Crystal	System	Method	Remark	Core-level Ru 3d5/2 binding-energy shift (relative to the substrate's own line) [eV]
pristine RuAl(110)	surface Ru atom (bonded to 6 Al and 4 Ru, and to Cl and Mo of the adsorbate; 0.1 Å above the adsorbate-free surface's top heavy atom) beside reacted MoCl5 (split into Cl4Mo (on Al and Ru) and Cl (on Al and Ru)), adsorbed at an areal density of 1.00/nm²	PBEsol ΔSCF on r2SCAN+rVV10 geometries	its lab check passed, but had no case like this; other products may be lower	0.11